formula & case & method & remark & bond dissociation enthalpy at 298 K [kJ/mol] & Gibbs energy of reaction at 298 K and 1 bar [kJ/mol] & Gibbs energy of reaction at 500 K and 1 bar [kJ/mol] & Gibbs energy of reaction at 700 K and 1 bar [kJ/mol] \\
\hline
the gas-phase reaction Cu(hfac)(vtms) → Cu(hfac) + SiMe3(vinyl) & hfac: hexafluoroacetylacetonato, vtms: vinyltrimethylsilane & ωB97M-V//PBE0-D3(BJ) & this method missed its lab check & 167.4 & 112 & 71 & 31 \\